We ran PET-OMat-S (machine-learned potential) on tetragonal ZrIrCuZn in I-4m2 and found that its lowest optical phonon at the zone centre (negative if imaginary) is 122.3 cm⁻¹.
When tetragonal Rb2NaAuO in P4/mmm is calculated with PBEsol+D3, the lowest optical phonon at the zone centre (negative if imaginary) is 33.95 cm⁻¹.
When cubic LiCuSe in F-43m is calculated with GGA-PBEsol, the lowest optical phonon at the zone centre (negative if imaginary) is 129.9 cm⁻¹.
We ran r²SCAN on Co2PtNiAlSi in I212121 (-0.5% biaxial strain in the (100) plane) and found that its lowest optical phonon at the zone centre (negative if imaginary) is 94.39 cm⁻¹.